{"compound": "inverse spinel Co2MnO4", "space_group": "No. 74", "method": "r²SCAN", "formation energy [eV/atom]": -1.57}
{"compound": "YMn7O12", "space_group": "No. 204", "method": "r²SCAN", "volume [Å³/atom]": 10.1}